DFT results

[HSE06 on r2SCAN geometries] amorphous InGaZnO4 (cooled at 270 K/ps), Ga atom (bonded to 4 O; 3.82 Å from the defect) at interstitial H (charge +1; as a hydroxyl; nearest metals Ga at 2.4 Å, Zn at 2.6 Å, Ga at 2.6 Å, In at 2.7 Å and In at 2.7 Å) (remark: such values missed their lab check; a learned potential made the glass): C_Q(⁷¹Ga) = 16.2 MHz